r2SCAN+rVV10 predicts that the reaction B-O-H* + SiH3(NiPr2) → B-O-SiH3* + HNiPr2 (next cycle's ligand exchange; following O-H* + BCl3 → O-BCl2* + HCl and then O-BCl2* + H2O → O-BCl(OH)* + HCl and then O-BCl(OH)* + H2O → O-B(OH)2* + HCl; the grafted B is bonded to one O of the surface) on α-cristobalite SiO2(101) with 4.9 single silanols per nm² (1.63 nm² cell) (remark: not checked against measurements) has an adsorption energy before reaction (negative if bound) of -0.78 eV, a reaction energy (from the separated reactants to the separated products) of -0.55 eV, a reaction energy (from the separated reactants to the adsorbed products, before desorption) of -0.95 eV and a desorption energy of the gaseous product of 0.40 eV.
HSE predicts that Sn on Hf's site next to interstitial Li in monoclinic HfO2 (P21/c) (charge 0, spin 1/2, about C1 symmetry, nucleus: O with 3 Hf at 2.15 to 2.23 Å and 1 Sn at 2.17 Å, 2.17 Å from the atom with the most spin) (remark: this charge is never the stable one) has a net p spin on the atom (in its PAW sphere) of 0.049 electrons.